InGaAl2P2Sb2 in P2, +2.4% biaxial strain in the (001) plane by PBEsol → V/N 26.2 A^3/atom
Ga₂AlN₃ in I4̄m2 by PBEsol → V/N 11.1 A^3/atom